{"compound": "NbSiC2", "space_group": "P3m1", "method": "vdW-DF-cx", "remark": "doubtful: it includes the strain energy of another functional's geometry", "formation energy [eV atom⁻¹]": 0.03}
{"compound": "ZnSnO3", "space_group": "I4/mcm", "method": "AM05", "formation energy [eV atom⁻¹]": -1.24}
{"compound": "Mg2CdSn3O6", "space_group": "Cm", "method": "PBEsol", "formation energy [eV atom⁻¹]": -1.69}
{"compound": "Zr4Pd7Ge6", "space_group": "Im-3m", "method": "MACE-MPA-0 (machine-learned potential)", "formation energy [eV atom⁻¹]": -0.71}
{"compound": "Y2Mn3RuSi4", "space_group": "P-4m2", "method": "PET-OMat-S (machine-learned potential)", "formation energy [eV atom⁻¹]": -0.71}
{"compound": "Al4TeSeS2", "space_group": "P1", "method": "r2SCAN+D3(BJ)", "formation energy [eV atom⁻¹]": -0.81}
{"compound": "Bi2PS2", "space_group": "C2/m", "method": "MACE-MPA-0 (machine-learned potential)", "formation energy [eV atom⁻¹]": -0.20}
{"compound": "C2P4O4Se3", "space_group": "C2/c", "method": "LDA", "remark": "doubtful: it includes the strain energy of another functional's geometry", "formation energy [eV atom⁻¹]": -0.64}
{"compound": "MnFeB8", "space_group": "P2/m", "method": "LDA", "remark": "doubtful: it includes the strain energy of another functional's geometry", "formation energy [eV atom⁻¹]": -0.29}
{"compound": "Li3MgIr4Zn4", "space_group": "Cm", "method": "PBEsol", "formation energy [eV atom⁻¹]": -0.17}
{"compound": "Ti3Fe2Pd", "space_group": "P4/mmm", "method": "HSE06", "remark": "doubtful: it includes the strain energy of another functional's geometry", "formation energy [eV atom⁻¹]": -0.16}
{"compound": "HfZrGe2O8", "space_group": "C2/m", "method": "WC", "remark": "doubtful: it includes the strain energy of another functional's geometry", "formation energy [eV atom⁻¹]": -2.54}
{"compound": "ordered Sn0.5Ge1.5C3", "space_group": "I-4m2", "method": "PET-OMAD-S (machine-learned potential)", "formation energy [eV atom⁻¹]": 0.85}
{"compound": "TaCr2Ga", "space_group": "P4/mmm", "method": "PBEsol", "formation energy [eV atom⁻¹]": 0.01}
{"compound": "ordered Hf0.75Ti0.25P", "space_group": "P-3m1", "method": "PET-OMAD-S (machine-learned potential)", "formation energy [eV atom⁻¹]": -1.34}
{"compound": "Co3Zn2Sn", "space_group": "P-3m1", "method": "RPA@r2SCAN", "formation energy [eV atom⁻¹]": 0.00}
{"compound": "Al7PAs2Sb4", "space_group": "R3m", "method": "PBEsol", "formation energy [eV atom⁻¹]": -0.22}
{"compound": "Zr4CoNi", "space_group": "I422", "method": "PET-OMat-S (machine-learned potential)", "formation energy [eV atom⁻¹]": -0.29}
{"compound": "YNiAl4Ge2", "space_group": "R-3m", "method": "HSE06", "formation energy [eV atom⁻¹]": -0.57}
{"compound": "Co2TiSi2", "space_group": "I4/mmm", "method": "PBEsol", "formation energy [eV atom⁻¹]": -0.69}
{"compound": "Mn3Pb3Se5Te", "space_group": "P3m1", "method": "MS0", "remark": "doubtful: it includes the strain energy of another functional's geometry", "formation energy [eV atom⁻¹]": -0.50}
{"compound": "LaInH6", "space_group": "R-3m", "method": "HSE06", "formation energy [eV atom⁻¹]": 0.00}
{"compound": "Np3Te4", "space_group": "I-43d", "method": "MACE-MPA-0 (machine-learned potential)", "formation energy [eV atom⁻¹]": -0.74}
{"compound": "Cu2CdGeS2Te2", "space_group": "Ama2", "method": "PET-OMat-S (machine-learned potential)", "formation energy [eV atom⁻¹]": -0.23}